Crystal; System; Functional; Remark; Result
Cu substituting for Mo at the (211) twin boundary in C11b MoSi2; site of lowest segregation energy, one solute atom per 0.85 nm²; r²SCAN; -; "r_min(Cu–Si) measured from the solute 2.44 angstrom; r_min(Cu–Mo) measured from the solute 2.93 angstrom; atoms-in-molecules (AIM) charge of the Cu solute atom -0.06 e; V_Vor(Cu solute) 14.7 Å3"
interstitial Cu at the Σ5 (210)[001] symmetric tilt grain boundary in diamond-cubic Si; most stable site, charge +1, one solute atom per 0.99 nm²; r²SCAN; no finite-size charge correction; "r_min(Cu–Si) measured from the solute 2.50 angstrom; atoms-in-molecules (AIM) charge of the Cu solute atom 0.18 e; V_Vor(Cu solute) 18.0 Å3"
Si-site Cu at the Σ11 symmetric tilt grain boundary with (113) boundary plane and [1-10] tilt axis in fluorite CoSi2; site of lowest segregation energy, one solute atom per 0.94 nm²; r²SCAN; -; "r_min(Cu–Si) measured from the solute 2.25 angstrom; r_min(Cu–Co) measured from the solute 2.34 angstrom; atoms-in-molecules (AIM) charge of the Cu solute atom -0.19 e; V_Vor(Cu solute) 12.2 Å3"
Cu substitution for Si at the (112)[1-10] symmetric tilt GB in C11b-type WSi2; site of lowest segregation energy, one solute atom per 0.82 nm²; r²SCAN; -; "r_min(Cu–Si) measured from the solute 2.15 angstrom; r_min(Cu–W) measured from the solute 2.54 angstrom; atoms-in-molecules (AIM) charge of the Cu solute atom -0.44 e; V_Vor(Cu solute) 13.5 Å3"